Computed values

| Crystal | Space group | System | Theory | Remark | Result | measured |
|---|---|---|---|---|---|---|
| monoclinic Ga₂S₃ | - | +3.38% [001]/[010] shear strain | HSE06 | - | calculated Eg 3.0 eV | unstrained Ga2S3 (Cc): band gap 3.2 eV |
| Cs2KHSe2O8 | C2/m | - | r2SCAN+D3(BJ)-ATM | - | E_f -1.4 eV/atom | - |
| YTeF | P63/mmc | +1.2% uniaxial strain along [11-20] | HSE06 | - | calculated Eg 1.1 eV | - |
| rhombohedral ZnHg₄SeTe₄ | R3m, no. 160 | +1% [0001] uniaxial strain, lateral dimensions fixed | PBEsol | - | E(ε) − E(0) 0.732 meV/atom; applied uniaxial stress (σ > 0 for tension) 0.756 GPa | - |
| Ba2Co3P3 | Immm | - | r²SCAN | - | magnetic moment 0.5 μB per atom | - |
| monoclinic Sn₅Ag₂ | C2/m, no. 12 | cell parameters taken from Ag₂In₅ | PBEsol | doubtful | DOS within ~0.2 eV of EF 0.419 states/eV per atom | - |
| CdSnSb2 | Amm2 | - | TASK | - | DOS within ~0.4 eV of EF 0.155 states/eV per atom | - |
| Ga7AlSe5S3 | P3m1 | at 1 GPa | r2SCAN+D3(BJ) | - | volume 23 Å³/atom | - |
| tetragonal Ag₆CaGe₂ | P4/mmm, no. 123 | - | r2SCAN+SOC | - | E_f -0.2 eV/atom | - |
| cubic NbGaBa₂O₆ | Fm3̄m, no. 225 | - | r²SCAN | - | volume 13 Å³/atom | - |
| tetragonal Bi₂Sr₄S | I4/mmm, no. 139 | - | MACE-MPA-0 (machine-learned potential) | without LO-TO splitting | highest phonon wavenumber at q = 0 (without LO–TO splitting) 270 cm-1 | - |
| Sr2Ca2AsBiO | I4mm | +3% biaxial strain in the (110) plane | PBEsol+D3(BJ) | - | volume 26 Å³/atom | - |
| Mg5HgS4Se2 | P3m1 | -4.5% biaxial strain in the (11-20) plane | B1WC | - | calculated min. direct gap 2.086 eV; median photon energy of the optical transitions 7.507 eV | - |
| cubic GaYH₆ | Fm3̄m, no. 225 | - | r²SCAN | - | bulk modulus B 47 GPa | - |
| C14H8Fe2N6O4S4 | P-1 | at 8 GPa | HSE06+D3 | - | magnetic moment 0.1 μB per atom | - |
| A15 V3Si | Pm-3n | - | LDA (VWN) | - | DOS within ~0.2 eV of EF 1.568 states/eV per atom | - |